Computed values

- La2Co2GeSi (P4mm), neutral Co vacancy, 24-atom cell: DFT-PBEsol mean outward shift of the defect site's first shell of neighbours -0.145 Å, largest shift of a host atom 0.211 Å
- TaMoSi, (010) film, about 12 Å thick ({100} on the underlying tetragonal axes), with Nb for the outermost Ta: vdW-DF2 theoretical band gap 0.0 eV
- barium metatantalate (BaTa$_2$O$_6$) (C2/m), substitutional W on the Ta site, 1 in 12: DFT-r2SCAN substitution energy 3.8 eV
- In$_3$NP$_2$ (P3m1), neutral N vacancy (site 2 of 2), 36-atom cell, from the pure elements: DFT-PBEsol defect formation energy 0.6 eV